{"formula": "orthorhombic CsK2CdF5", "sg": "Immm", "xc": "r²SCAN", "electron effective mass [electron masses]": 0.54}
{"formula": "(0 0 1) orthorhombic Co3Si surface", "sg": "Cmcm", "case": "3.6 Å slab", "xc": "r²SCAN", "work function [eV]": 4.64}
{"formula": "CsKO8BrCl", "sg": "R3m", "xc": "r²SCAN", "volume [Å³ per atom]": 17.7}
{"formula": "(0 1 0) monoclinic InGaAl3As5 surface", "sg": "Cm", "case": "6.1 Å slab", "xc": "HSE", "ionization energy [eV]": 5.66}
{"formula": "tetragonal NbFeRh6", "sg": "P4/mmm", "xc": "r2SCAN+rVV10", "density of states within about 0.4 eV of the Fermi level [states/eV per atom]": 0.746, "spin polarisation near the Fermi level [%]": 5.83, "largest spin moment on one atom [μB]": 3.450}
{"formula": "rhombohedral Ba2PtSi", "sg": "R3m", "case": "neutral Pt vacancy (V_Pt), 28-atom supercell, referenced to the pure elements", "xc": "optB86b-vdW", "remark": "doubtful: it includes the strain energy of another functional's geometry", "formation energy [eV]": 2.44}
{"formula": "Pd4Ni2Ge2Si", "sg": "Amm2", "case": "(010) surface, 21.7 Å film", "xc": "HSE", "density of states within about 0.2 eV of the Fermi level [states/eV per atom]": 0.195}
{"formula": "cubic TiRuNiAl", "sg": "F-43m", "xc": "mBEEF", "density of states within about 0.4 eV of the Fermi level [states/eV per atom]": 0.658}
{"formula": "Ta3Ge2", "sg": "P4/mbm", "case": "(100) surface, 6.8 Å film", "xc": "r²SCAN", "mean distance to the nearest neighbour [Å]": 2.619, "distance between the film's outermost nuclei [Å]": 5.528, "shortest distance between two atoms [Å]": 2.588}
{"formula": "tetragonal CaZnSiGeN4", "sg": "I-4", "xc": "MACE-MPA-0 (machine-learned potential)", "formation energy [eV per atom]": -0.69}
{"formula": "Ag5Cu", "sg": "Cm", "case": "(010) surface, 8.5 Å film", "xc": "HSE", "calculated band gap [eV]": 0.00}
{"formula": "ZrSHBr", "case": "neutral Zr vacancy (V_Zr) in a sheet, 48-atom supercell, referenced to the pure elements", "xc": "r²SCAN", "formation energy [eV]": 5.90}
{"formula": "tetragonal PtPdSn4", "sg": "P4/mmm", "case": "neutral Sn vacancy (V_Sn), 24-atom supercell, referenced to the pure elements", "xc": "MACE-MPA-0 (machine-learned potential)", "formation energy [eV]": 0.92}
{"formula": "Cs3RbF8", "sg": "Immm", "xc": "HSE", "formation energy [eV per atom]": -1.52}
{"formula": "BaAu3Bi3", "sg": "P63/m", "case": "(0001) surface, 7.2 Å film", "xc": "WC", "remark": "doubtful: it includes the strain energy of another functional's geometry", "surface energy [J/m²]": 0.59}
{"formula": "TaNbNi", "sg": "Fddd", "case": "(100) surface, 6.3 Å film", "xc": "GGA-PBEsol", "surface energy [J/m²]": 2.70}
{"formula": "tetragonal MgYSn2", "sg": "P4/mmm", "case": "neutral Mg-on-Sn antisite defect (Mg_Sn), 32 atoms/cell", "xc": "HSE", "density of states within about 0.4 eV of the Fermi level [states/eV per atom]": 0.411}
{"formula": "Sr2ScRuO6", "sg": "R-3", "case": "neutral Ru-on-Sr antisite, 30-atom cell, from the pure elements", "xc": "GGA-PBEsol", "remark": "not the ground state", "formation energy [eV]": 6.98}
{"formula": "monoclinic GeSb2Se2Te2", "sg": "Cm", "xc": "LDA", "calculated gap between filled and empty levels [eV]": 0.103}
{"formula": "(1 1 0) tetragonal LiAlO2 surface", "sg": "I41/amd", "case": "9.6 Å slab", "xc": "LAK", "calculated smallest direct gap [eV]": 4.366}
{"formula": "orthorhombic Ca2Ni3ZnSi4", "sg": "C222", "case": "Pt-on-Ni substitution (Pt_Ni) (4-fold site), 1 out of 9", "xc": "r²SCAN", "lattice constant a [Å]": 5.654, "lattice constant b [Å]": 5.659, "lattice constant c [Å]": 9.752, "mean distance from the doped site to its 4 nearest neighbours [Å]": 2.502, "change in volume per atom [%]": 1.062}
{"formula": "(1 0 1) tetragonal BaIn2Te4 surface", "sg": "P4/nbm", "case": "8.1 Å slab", "xc": "r²SCAN", "electron affinity [eV]": 3.96}
{"formula": "(10-10) hexagonal LaIrSn surface", "sg": "P-62m", "case": "19.3 Å slab", "xc": "HSE", "calculated band gap [eV]": 0.00}
{"formula": "(1 0 0) tetragonal TiNb7 surface", "sg": "I4/mmm", "case": "6.9 Å slab", "xc": "r²SCAN", "surface energy [J/m²]": 2.17}